Q: What does r²SCAN give for a neutral C vacancy (site 1 of 2) in Zr<sub>5</sub>C<sub>4</sub>N in C2/m (30-atom cell)?
A: The mean outward NN displacement Δr around the defect is 0.111 Å and the maximum host-atom displacement Δr<sub>max</sub> is 0.133 Å.

Task: estimate the r²SCAN result for a neutral Se vacancy in ZnCd3Se4 in P-43m (32-atom cell).
Answer: mean outward NN displacement Δr around the defect -0.294 Å and maximum host-atom displacement Δr<sub>max</sub> 0.651 Å

Q: What does r²SCAN give for a neutral Ag vacancy in Au3Ag2In in Pmmn (24-atom cell)?
A: The mean outward NN displacement Δr around the defect is -0.049 Å and the maximum host-atom displacement Δr<sub>max</sub> is 0.161 Å.

Q: What does r²SCAN give for a neutral Al-on-Zn antisite in ZnCrAlS4 in Imma (28-atom cell)?
A: The mean outward NN displacement Δr around the defect is -0.052 Å and the maximum host-atom displacement Δr<sub>max</sub> is 0.061 Å.

Q: What does r²SCAN give for a neutral Pd vacancy (next to 4 Nb and 8 Pd) in Nb<sub>4</sub>Pd<sub>5</sub> in I4/mmm (27-atom cell)?
A: The mean outward NN displacement Δr around the defect is -0.040 Å and the maximum host-atom displacement Δr<sub>max</sub> is 0.052 Å.

Q: What does r²SCAN give for a neutral O vacancy (site 3 of 3) in Mn<sub>4</sub>SnO<sub>8</sub> in C2/m (26-atom cell) (remark: not the ground state)?
A: The mean outward NN displacement Δr around the defect is 0.013 Å and the maximum host-atom displacement Δr<sub>max</sub> is 0.398 Å.

Task: estimate the r²SCAN result for a neutral O vacancy (next to 1 In and 2 Sc) in Sc<sub>2</sub>IrInO<sub>8</sub> in Cmmm (24-atom cell).
Answer: mean outward NN displacement Δr around the defect 0.290 Å and maximum host-atom displacement Δr<sub>max</sub> 0.394 Å

Task: estimate the r²SCAN result for a neutral Al vacancy (next to 6 Al, 3 Cu and 3 Ti) in Ti<sub>2</sub>CuAl in P3m1 (32-atom cell).
Answer: mean outward NN displacement Δr around the defect 0.012 Å and maximum host-atom displacement Δr<sub>max</sub> 0.083 Å